DFT results

Formula, Symmetry, Theory, Result
Ti3AuAl2, P4/mmm, r2SCAN meta-GGA, nearest-neighbour Ti–Al distance 2.84 Å; nearest-neighbour Au–Au distance 2.85 Å; nearest-neighbour Ti–Ti distance 2.85 Å
TaV5Mo4, P4/mmm, r2SCAN meta-GGA, nearest-neighbour V–Mo distance 2.62 Å; nearest-neighbour Ta–V distance 2.74 Å
LuBe13, Fm-3c, r2SCAN meta-GGA, nearest-neighbour Be–Be distance 2.13 Å; nearest-neighbour Lu–Be distance 2.96 Å
Rb3PaSb3Se8, R-3m, r2SCAN+rVV10, nearest-neighbour Pa–Se distance 2.87 Å; nearest-neighbour Sb–Se distance 2.89 Å; nearest-neighbour Rb–Se distance 3.41 Å
LaAg2Al2, I4/mmm, r2SCAN meta-GGA, nearest-neighbour Al–Al distance 2.57 Å; nearest-neighbour Ag–Al distance 2.63 Å; nearest-neighbour La–Al distance 3.45 Å
C16H10N4O8Zn2, P21/c, r2SCAN+rVV10, nearest-neighbour N–H distance 1.02 Å; nearest-neighbour C–H distance 1.07 Å; nearest-neighbour C–O distance 1.24 Å; nearest-neighbour C–N distance 1.33 Å; nearest-neighbour C–C distance 1.37 Å; nearest-neighbour Zn–N distance 2.04 Å
Ca3Cu4Zn2, C2/m, r2SCAN meta-GGA, nearest-neighbour Cu–Zn distance 2.46 Å; nearest-neighbour Ca–Cu distance 2.86 Å
Zr3Mn2Rh, P4/mmm, r2SCAN meta-GGA, nearest-neighbour Zr–Rh distance 2.84 Å; nearest-neighbour Zr–Mn distance 2.86 Å
Y3Pt2In3, P-62m, r2SCAN meta-GGA, nearest-neighbour Y–Pt distance 2.94 Å; nearest-neighbour Pt–In distance 3.02 Å
Sr3Pd2Al2, Pbcm, r2SCAN meta-GGA, nearest-neighbour Pd–Al distance 2.62 Å; nearest-neighbour Sr–Pd distance 3.10 Å; nearest-neighbour Sr–Al distance 3.15 Å
LaCuGa2Al, I-4m2, r2SCAN meta-GGA, nearest-neighbour Cu–Ga distance 2.54 Å; nearest-neighbour Ga–Al distance 2.54 Å; nearest-neighbour Ga–Ga distance 2.54 Å; nearest-neighbour La–Ga distance 3.24 Å
RbK2IF8, I-4m2, r2SCAN meta-GGA, nearest-neighbour I–F distance 2.13 Å; nearest-neighbour K–F distance 2.73 Å; nearest-neighbour Rb–F distance 2.76 Å
AmSe2Br2, C2/m, r2SCAN+rVV10, nearest-neighbour Se–Se distance 2.35 Å; nearest-neighbour Am–Br distance 2.95 Å
Ni2PtSn, Fm-3m, r2SCAN meta-GGA, nearest-neighbour Ni–Pt distance 2.62 Å; nearest-neighbour Ni–Sn distance 2.62 Å
RaGd2Si3O10, P21/m, r2SCAN meta-GGA, nearest-neighbour Si–O distance 1.61 Å; nearest-neighbour Gd–O distance 2.24 Å; nearest-neighbour Ra–O distance 2.79 Å
Au6In2Si, R-3m, r2SCAN meta-GGA, nearest-neighbour Au–Si distance 2.49 Å; nearest-neighbour In–Si distance 2.85 Å
Sc3Ni4Ge4, Immm, r2SCAN meta-GGA, nearest-neighbour Ni–Ge distance 2.39 Å; nearest-neighbour Sc–Ge distance 2.78 Å
Ba3EuNb2O9, P-3m1, r2SCAN meta-GGA, nearest-neighbour Nb–O distance 1.92 Å; nearest-neighbour Eu–O distance 2.33 Å; nearest-neighbour Ba–O distance 2.92 Å
PmTb4N5, I4/m, r2SCAN meta-GGA, nearest-neighbour Tb–N distance 2.44 Å; nearest-neighbour Pm–N distance 2.48 Å
Na2PmDyTe4, P2/m, r2SCAN+rVV10, nearest-neighbour Dy–Te distance 3.09 Å; nearest-neighbour Pm–Te distance 3.14 Å; nearest-neighbour Na–Te distance 3.19 Å
Y4MgPdZn2, R-3m, r2SCAN meta-GGA, nearest-neighbour Y–Pd distance 2.91 Å; nearest-neighbour Y–Zn distance 3.00 Å; nearest-neighbour Y–Mg distance 3.19 Å
Cs3UBr2Cl6, C2/m, r2SCAN+U, nearest-neighbour U–Cl distance 2.52 Å; nearest-neighbour Cs–Cl distance 3.50 Å; nearest-neighbour Cs–Br distance 3.54 Å
HfTi2Se, Cmcm, r2SCAN meta-GGA, nearest-neighbour Ti–Se distance 2.59 Å; nearest-neighbour Hf–Se distance 2.76 Å
NbZn2Al, P4/mmm, r2SCAN meta-GGA, nearest-neighbour Nb–Al distance 2.75 Å; nearest-neighbour Zn–Zn distance 2.75 Å